Within DFT-r2SCAN, a LiBeN(001) slab [P21/c] (9.4 Å film) is found to have an IP of 5.08 eV.